crystal  symmetry  system  functional  remark  result  experimental value
cobalt zinc oxide (CoZnO$_2$)  P3m1, trigonal  -  DFT (LDA)  not the ground state  formation enthalpy -1.21 eV/atom  -
PbBiFeTiO6  Imm2  +2% biaxial strain in the (001) plane  DFT-r2SCAN  -  a 5.494 Å; unit cell dimension b 5.505 Å; length of lattice vector c 8.822 Å; ρ 7.666 g/cm3; average nearest-neighbor distance ⟨d$_{NN}$⟩ 1.991 Å; minimum distance from Bi to its nearest neighbors 2.281 Å  -
CdHg2Zn2S5  Imm2  +0.75% biaxial strain in the (010) plane  DFT-r2SCAN  -  calculated E$_{gap}$ 0.99 eV  -
TiZrHfSiO$_8$  I$\bar{4}$m2, tetragonal  +1.6% biaxial strain in the (001) plane  DFT-PBE  -  lattice strain Δd/d$_0$ of the (001) planes -1.000 %  -
intermetallic AuCu$_3$  R$\bar{3}$m, rhombohedral  -  DFT-PBE  -  density of electronic states g(E) within roughly 0.2 eV on either side of the Fermi level 0.299 states/eV per atom; ⟨v$_F$⟩ 10.68 10⁵ m/s  -
Heusler InMgNi$_2$  Fm$\bar{3}$m, cubic  -  DFT (LDA)  -  density of electronic states g(E) within roughly 0.2 eV on either side of the Fermi level 0.570 states/eV per atom; ⟨v$_F$⟩ 6.020 10⁵ m/s  -
In9Ga3Se6TeS5  P31m  -3% biaxial strain in the (0001) plane  PBEsol+D3(BJ)  -  calculated lowest direct bandgap 1.052 eV  -
zirconium molybdenum oxide (ZrMoO$_5$)  I4mm, tetragonal  -  CHGNet 0.3.0 (machine-learned potential)  -  lowest zone-center optical phonon frequency (negative if imaginary) -131.1 cm-1  -
GeSi$_2$O$_6$  C2, monoclinic  -  DFT-PBE  without LO-TO splitting  highest optical phonon frequency at Γ 1092 cm-1  -
B2 AlPd  -  -0.5% biaxial strain in the (110) plane  DFT-PBEsol  without LO-TO splitting  highest optical phonon frequency at Γ 250 cm-1  -
In$_2$B$_3$P$_5$  Imm2, orthorhombic  -  PET-OMAD-S (machine-learned potential)  -  Hill shear modulus 63.92 GPa; aggregate Young's modulus Y (VRH) 160.6 GPa; Poisson's ratio (Hill) 0.257; Vickers hardness H$_V$ from an empirical formula 9.652 GPa; isotropic aggregate V$_P$ 6.716 km s⁻¹; isotropic aggregate V$_S$ 3.843 km s⁻¹  -
InGaAlSb3  P3m1  -  DFT-PBEsol  -  ρ 5.178 g/cm3; average nearest-neighbor distance ⟨d$_{NN}$⟩ 2.683 Å; a 4.435 Å; length of lattice vector c 10.86 Å; average of the 4 shortest interatomic distances from the Sb site 2.717 Å  -
Co$_3$Ti$_3$Ge$_2$Si  P$\bar{6}$, hexagonal  -  MACE-MPA-0 (machine-learned potential)  -  elastic stiffness constant C$_{44}$ 106.7 GPa; Poisson's ratio (Hill) 0.324; isotropic aggregate V$_P$ 6.412 km s⁻¹; isotropic aggregate V$_S$ 3.270 km s⁻¹; θ$_D$ from the mean sound velocity 457.6 K  -
ordered HgSe$_{0.5}$Te$_{0.5}$  P3m1, trigonal  -  DFT-r2SCAN  -  formation enthalpy -0.20 eV/atom  -
CdMnPI  P3m1, trigonal  -  PET-OMat-S (machine-learned potential)  -  mean atomic volume 24.1 Å^3/atom  -
TiMg$_2$GeO$_6$  R3, rhombohedral  -  DFT (LDA)  -  formation enthalpy -2.95 eV/atom  -
CsB$_2$C$_6$  Amm2, orthorhombic  -1.6% uniaxial strain along [010]  PET-OMat-S (machine-learned potential)  -  energy relative to the unstrained structure 4.726 meV/atom; axial stress under uniaxial loading (tensile positive) -5.881 GPa  -
Zr$_2$Hf$_2$S$_3$Se$_5$  P3m1, trigonal  +1% biaxial strain in the (0001) plane  MACE-MPA-0+D3(BJ) (machine-learned potential)  -  energy relative to the unstrained structure 2.016 meV/atom; direction-averaged in-plane stress σ$_{ip}$ (positive for tension) 1.355 GPa  -
trigonal Te  P3$_1$21, trigonal  +1% biaxial strain in the (0001) plane  DFT-PBE  -  calculated lowest direct bandgap 0.279 eV  unstrained Te (P3121): band gap 0.34 eV (bulk)
calcium zirconium tin oxide (Ca$_2$ZrSnO$_6$)  Amm2, orthorhombic  -  BLYP  -  formation enthalpy -2.77 eV/atom  -
ordered GaTe$_{0.5}$Se$_{0.5}$  P$\bar{3}$m1, trigonal  +2.4% biaxial strain in the (0001) plane  PET-OMAD-S+D3(BJ) (machine-learned potential)  -  lowest zone-center optical phonon frequency (negative if imaginary) 15.22 cm-1  -
intermetallic MnFePtPd  Pmmm, orthorhombic  on the lattice of MnFePtNi  r2SCAN+rVV10  -  density of electronic states g(E) within roughly 0.4 eV on either side of the Fermi level 0.533 states/eV per atom; largest single-site spin moment (m$_{max}$) 3.609 μ_B  -
CaCu2Si2  I4/mmm  at 8 GPa  DFT (LDA)  -  density of electronic states g(E) within roughly 0.2 eV on either side of the Fermi level 0.288 states/eV per atom  -
mercury manganese nitride (Hg$_2$Mn$_2$N)  Cmmm, orthorhombic  -  DFT-PBE  -  total magnetic moment per atom 0.00 μB/atom  -